First-principles data

1. the reaction CH2CHO* + O* → CH2CO* + OH* on Ru(0001): rev-vdW-DF2 C-H distance in the transition state (breaking bond) 1.55 Å, H-O distance in the transition state (forming bond) 1.30 Å, magnitude of the transition state's imaginary frequency (rigid slab) 1521 cm-1, net Bader charge on the adsorbate in the transition state -1.23 e, zero-point correction to the forward barrier -0.15 eV